DFT results

Compound & Space group & Functional & Remark & Result \\
\hline
orthorhombic InAlB$_2$P$_4$ & Pmm2, No. 25 & evGW@r²SCAN & - & calculated VBM–CBM gap 1.3 eV \\
trigonal SrCaAu$_2$Ga$_2$ & P$\bar{3}$m1, No. 164 & MACE-MPA-0 (machine-learned potential) & without LO-TO splitting & highest-frequency Γ mode without LO–TO splitting 171 cm-1 \\